- gas-phase ion-pair formation e⁻ + InH2(NMe2) → InH2⁻ + NMe2⁺ (rearranged) + e⁻: r2SCAN-D4//ωB97X-D3(BJ) (remark: not checked against measurements) thermodynamic energy threshold E_thr at 0 K 7.15 eV
- gas-phase dissociative ionization e⁻ + PdF(acac) → Pd(acac)⁺ + F + 2 e⁻, acac: acetylacetonato: PBE0-D3(BJ)//ωB97X-D3(BJ) (remark: not checked against measurements) thermodynamic energy threshold E_thr at 0 K 10.93 eV
- gas-phase dissociative ionization e⁻ + MgH(NEt2) → Mg(NEt2) + H⁺ + 2 e⁻: r2SCAN-D4//ωB97X-D3(BJ) (remark: not checked against measurements) thermodynamic energy threshold E_thr at 0 K 16.48 eV
- the gas-phase dissociative electron attachment e⁻ + Ga(SiCl3)Cl2 → GaCl2⁻ + SiCl3: CCSD(T)//ωB97X-D3(BJ) (remark: not checked against measurements) thermodynamic energy threshold E_thr at 0 K -0.18 eV
- gas-phase dissociative electron attachment e⁻ + ScH(tBu)2 → ScH(tBu)⁻ + tBu: B2GP-PLYP-D3(BJ)//ωB97X-D3(BJ) (remark: not checked against measurements) thermodynamic energy threshold E_thr at 0 K 2.10 eV
- gas-phase dissociative ionization e⁻ + PH(NEt2)2 → P(NEt2)2⁺ + H + 2 e⁻: r2SCAN-D4//ωB97X-D3(BJ) (remark: not checked against measurements) thermodynamic energy threshold E_thr at 0 K 8.32 eV
- gas-phase dissociative ionization e⁻ + Mn(EtCp)(OH) → Mn(EtCp) + OH⁺ + 2 e⁻: ωB97M-V//ωB97X-D3(BJ) (remark: not checked against measurements) thermodynamic energy threshold E_thr at 0 K 17.26 eV
- the gas-phase dissociative electron attachment e⁻ + Zr(OMe)4(NCMe) → Zr(OMe)3(NCMe) + OCH3⁻, NCMe: acetonitrile: ωB97M-V//ωB97X-D3(BJ) (remark: not checked against measurements) thermodynamic energy threshold E_thr at 0 K 2.70 eV